Simulation summary

Within r2SCAN+rVV10, a 5-atom rhodium cluster on the α-cristobalite SiO₂(101) surface functionalized with 4.9 Si-CH₃ groups/nm² (most stable 3D or vertical isomer) is found to have a shortest Rh-Rh distance within the cluster of 2.37 Å, a shortest distance to a surface H atom of 1.87 Å, a net Bader charge on the cluster of 0.07 e, a net Hirshfeld spin moment on the cluster of 5.0 μB and an adhesion energy against the free cluster frozen in this shape (positive if bound) of 1.80 eV.

Within DFT-PBEsol, Rh_3/θ-TaN(0001) with 1 ML NH occupying the next N sites (most stable isomer lying flat on the surface) (remark: an idealized termination) is found to have a shortest Rh-Rh distance within the cluster of 2.31 Å, a shortest distance to a surface N atom of 1.99 Å, a net Bader charge on the cluster of 0.55 e, a net Hirshfeld spin moment on the cluster of 0.0 μB and an adhesion energy against the free cluster frozen in this shape (positive if bound) of 2.92 eV.

a 2-atom Rh cluster on chlorinated monoclinic HfO2(-111), with 2.3 terminal Cl and 6.9 bridging Cl per nm² (lowest-energy motif found, surface reactions not excluded) was studied in r2SCAN+rVV10 (remark: an atom lies within the surface; it reacts with the surface, and a lower structure may well be missing), where its shortest Rh-Rh distance within the cluster equals 2.60 Å, its shortest distance to a surface O atom equals 2.11 Å, its net Bader charge on the cluster equals 0.09 e, its net Hirshfeld spin moment on the cluster equals 0.0 μB and its adhesion energy against the free cluster frozen in this shape (positive if bound) equals 5.49 eV.

a supported cluster of 2 rhodium atoms on bare β-Mo₂N(001) (most stable 3D or vertical isomer) was studied in DFT-PBEsol, where its shortest Rh-Rh distance within the cluster equals 2.25 Å, its shortest distance to a surface Mo atom equals 2.58 Å, its net Bader charge on the cluster equals -0.64 e, its net Hirshfeld spin moment on the cluster equals 1.4 μB and its adhesion energy against the free cluster frozen in this shape (positive if bound) equals 5.19 eV.

Within r2SCAN+rVV10, a 6-atom Rh cluster on bare MgO(100) (lowest heaped or upright form) is found to have a shortest Rh-Rh distance within the cluster of 2.32 Å, a shortest distance to a surface O atom of 2.20 Å, a net Bader charge on the cluster of -0.57 e, a net Hirshfeld spin moment on the cluster of 5.8 μB and an adhesion energy against the free cluster frozen in this shape (positive if bound) of 4.90 eV.

Within r2SCAN+rVV10, a 3-atom Rh cluster on bare α-MoO3(010) (lowest heaped or upright form) (remark: may include a change of the surface itself; an atom lies within the surface) is found to have a shortest Rh-Rh distance within the cluster of 2.64 Å, a shortest distance to a surface O atom of 1.96 Å, a net Bader charge on the cluster of 1.74 e, a net Hirshfeld spin moment on the cluster of 0.1 μB and an adhesion energy against the free cluster frozen in this shape (positive if bound) of 7.44 eV.

the GaAs(110)-supported Rh_3 cluster (bare support) (lowest-energy motif found, surface reactions not excluded) was studied in r2SCAN+rVV10 (remark: an atom lies within the surface; it reacts with the surface, and a lower structure may well be missing; the program warned about an electronic state), where its shortest Rh-Rh distance within the cluster equals 2.73 Å, its shortest distance to a surface As atom equals 2.29 Å, its net Bader charge on the cluster equals -1.32 e, its net Hirshfeld spin moment on the cluster equals 0.4 μB and its adhesion energy against the free cluster frozen in this shape (positive if bound) equals 11.61 eV.

Rh_2/1T-PtSe₂ (monolayer) (most stable 3D or vertical isomer) was studied in r2SCAN+rVV10, where its shortest Rh-Rh distance within the cluster equals 2.30 Å, its shortest distance to a surface Se atom equals 2.47 Å, its net Bader charge on the cluster equals 0.17 e, its net Hirshfeld spin moment on the cluster equals 3.2 μB and its adhesion energy against the free cluster frozen in this shape (positive if bound) equals 2.53 eV.

a 2-atom Rh cluster on monolayer WS2 (lowest flat-lying form) was studied in r2SCAN+rVV10, where its shortest Rh-Rh distance within the cluster equals 2.88 Å, its shortest distance to a surface S atom equals 2.18 Å, its net Bader charge on the cluster equals 0.34 e, its net Hirshfeld spin moment on the cluster equals 1.4 μB and its adhesion energy against the free cluster frozen in this shape (positive if bound) equals 4.43 eV.

the GaN(10-10)-supported Rh_3 cluster (bare support) (most stable isomer lying flat on the surface) was studied in r2SCAN+rVV10, where its shortest Rh-Rh distance within the cluster equals 2.50 Å, its shortest distance to a surface N atom equals 1.99 Å, its net Bader charge on the cluster equals 0.03 e, its net Hirshfeld spin moment on the cluster equals 1.1 μB and its adhesion energy against the free cluster frozen in this shape (positive if bound) equals 7.86 eV.

Within r2SCAN+rVV10, the AlN(10-10)-supported Rh_4 cluster (bare support) (most stable isomer lying flat on the surface) is found to have a shortest Rh-Rh distance within the cluster of 2.55 Å, a shortest distance to a surface N atom of 2.00 Å, a net Bader charge on the cluster of -1.24 e, a net Hirshfeld spin moment on the cluster of 2.0 μB and an adhesion energy against the free cluster frozen in this shape (positive if bound) of 11.19 eV.

Within r2SCAN+rVV10, the NiAl(110)-supported Rh_3 cluster (bare support) (most stable 3D or vertical isomer) is found to have a shortest Rh-Rh distance within the cluster of 2.43 Å, a shortest distance to a surface Ni atom of 2.42 Å, a net Bader charge on the cluster of -1.84 e, a net Hirshfeld spin moment on the cluster of 1.2 μB and an adhesion energy against the free cluster frozen in this shape (positive if bound) of 6.78 eV.

Rh5 adsorbed on clean wurtzite ZnO(10-10) (most stable 3D or vertical isomer) was studied in r2SCAN+rVV10, where its shortest Rh-Rh distance within the cluster equals 2.37 Å, its shortest distance to a surface O atom equals 2.22 Å, its net Bader charge on the cluster equals 0.35 e, its net Hirshfeld spin moment on the cluster equals 5.0 μB and its adhesion energy against the free cluster frozen in this shape (positive if bound) equals 6.12 eV.

a 5-atom Rh cluster on Pt(111) (lowest flat-lying form) was studied in r2SCAN+rVV10 (remark: includes a change of the slab's own moment), where its shortest Rh-Rh distance within the cluster equals 2.57 Å, its shortest distance to a surface Pt atom equals 2.58 Å, its net Bader charge on the cluster equals 0.75 e, its net Hirshfeld spin moment on the cluster equals 7.2 μB and its adhesion energy against the free cluster frozen in this shape (positive if bound) equals 13.34 eV.

Within r2SCAN+rVV10, Rh_2/1T-SnS₂ (monolayer) (most stable 3D or vertical isomer) is found to have a shortest Rh-Rh distance within the cluster of 2.54 Å, a shortest distance to a surface S atom of 2.15 Å, a net Bader charge on the cluster of 0.30 e, a net Hirshfeld spin moment on the cluster of 1.7 μB and an adhesion energy against the free cluster frozen in this shape (positive if bound) of 5.12 eV.

an adsorbed Rh 3-mer on O-modified Mo(110) (2×1 adlayer, θ = 1/2, threefold-coordinated sites) (lowest-energy motif found, surface reactions not excluded) was studied in r2SCAN+rVV10 (remark: it reacts with the surface, and a lower structure may well be missing), where its shortest Rh-Rh distance within the cluster equals 2.76 Å, its shortest distance to a surface Mo atom equals 2.41 Å, its net Bader charge on the cluster equals -1.33 e, its net Hirshfeld spin moment on the cluster equals 0.0 μB and its adhesion energy against the free cluster frozen in this shape (positive if bound) equals 13.07 eV.